{"formula": "Y4N2Se2S", "sg": "C2/m", "xc": "r²SCAN", "net magnetic moment μ [μB/atom]": 0.00}
{"formula": "D022 MoNi3", "xc": "r²SCAN", "net magnetic moment μ [μB/atom]": 0.00}
{"formula": "SrLa3SbSe4", "sg": "#146", "xc": "r²SCAN", "net magnetic moment μ [μB/atom]": 0.00}
{"formula": "Cu2ScO4", "sg": "C2/c", "xc": "r2SCAN+U", "net magnetic moment μ [μB/atom]": 0.00}
{"formula": "RbCr8O16", "sg": "P4/n", "xc": "r²SCAN", "net magnetic moment μ [μB/atom]": 0.68}
{"formula": "MnTiIrO6", "sg": "#14", "xc": "r2SCAN+U", "remark": "the magnetic order is undecided", "net magnetic moment μ [μB/atom]": 0.00}
{"formula": "CoNi2B3", "sg": "#63", "xc": "r²SCAN", "net magnetic moment μ [μB/atom]": 0.00}
{"formula": "GeMoO5", "sg": "#62", "xc": "r2SCAN+rVV10", "net magnetic moment μ [μB/atom]": 0.00}
{"formula": "LiMn2", "sg": "I4/mmm", "xc": "r²SCAN", "net magnetic moment μ [μB/atom]": 0.00}
{"formula": "Cu4FeGaRh4O11", "sg": "#156", "xc": "r2SCAN+U", "remark": "the magnetic order is undecided", "net magnetic moment μ [μB/atom]": 0.00}
{"formula": "perovskite RbVF3", "xc": "r2SCAN+U", "net magnetic moment μ [μB/atom]": 0.00}
{"formula": "Mg11Mn7V6O24", "sg": "#115", "xc": "r2SCAN+U", "net magnetic moment μ [μB/atom]": 0.35}
{"formula": "CuPtMo2S6", "sg": "#164", "xc": "r2SCAN+rVV10", "remark": "the magnetic order is undecided", "net magnetic moment μ [μB/atom]": 0.00}
{"formula": "MnFeIn2O6", "sg": "#7", "xc": "r²SCAN", "net magnetic moment μ [μB/atom]": 0.00}
{"formula": "Li3GaBi2", "sg": "Ibam", "xc": "r2SCAN+rVV10", "net magnetic moment μ [μB/atom]": 0.00}
{"formula": "LiZnGaN2", "sg": "#186", "xc": "r²SCAN", "net magnetic moment μ [μB/atom]": 0.00}
{"formula": "NaFe4As12", "sg": "#204", "xc": "r²SCAN", "net magnetic moment μ [μB/atom]": 0.00}
{"formula": "SbTeI (antimony telluroiodide)", "sg": "#156", "xc": "r2SCAN+rVV10", "net magnetic moment μ [μB/atom]": 0.00}
{"formula": "CrGe4", "sg": "#5", "xc": "r²SCAN", "net magnetic moment μ [μB/atom]": 0.00}
{"formula": "AgHg4SbSe3", "sg": "#215", "xc": "r2SCAN+rVV10", "net magnetic moment μ [μB/atom]": 0.00}
{"formula": "Li4Mn(PO4)P", "sg": "P-421m", "xc": "HSE", "net magnetic moment μ [μB/atom]": 0.00}
{"formula": "BiInO3 (bismuth indate)", "sg": "#55", "xc": "r²SCAN", "net magnetic moment μ [μB/atom]": 0.00}
{"formula": "Bi2SnO6", "sg": "#2", "xc": "r²SCAN", "net magnetic moment μ [μB/atom]": 0.00}
{"formula": "Sc2HfSi", "sg": "#12", "xc": "r²SCAN", "remark": "the magnetic order is undecided", "net magnetic moment μ [μB/atom]": 0.00}
{"formula": "CsTiO2", "sg": "#122", "xc": "r2SCAN+U", "net magnetic moment μ [μB/atom]": 0.00}
{"formula": "Cr2Ge", "sg": "#129", "xc": "r²SCAN", "net magnetic moment μ [μB/atom]": 0.00}
{"formula": "BiSnF5", "sg": "P21", "xc": "r2SCAN+rVV10", "net magnetic moment μ [μB/atom]": 0.00}
{"formula": "V3In2Sn5", "sg": "#127", "xc": "r²SCAN", "net magnetic moment μ [μB/atom]": 0.00}
{"formula": "NiPd11Tl4H3", "sg": "Pmmm", "xc": "r²SCAN", "remark": "the magnetic order is undecided", "net magnetic moment μ [μB/atom]": 0.04}
{"formula": "As2TeS2", "sg": "#5", "xc": "r2SCAN+rVV10", "net magnetic moment μ [μB/atom]": 0.00}
{"formula": "ordered Sn0.375Ge0.625", "sg": "#139", "xc": "r²SCAN", "net magnetic moment μ [μB/atom]": 0.00}
{"formula": "ScIn5O4", "sg": "P-3m1", "xc": "r²SCAN", "net magnetic moment μ [μB/atom]": 0.00}